We ran r2SCAN meta-GGA on Sc2NiPt2Zn (Ibam) and found that its lightness (L*) is 81, its a* coordinate in CIELAB color space is -2, its b* is 2 and its chroma C* is 3.